{"formula": "Ba2Cs3Te6U", "sg": "C2/m, No. 12", "xc": "r2SCAN+rVV10", "magnitude of ms(U) with SOC [Bohr magnetons]": 1.51}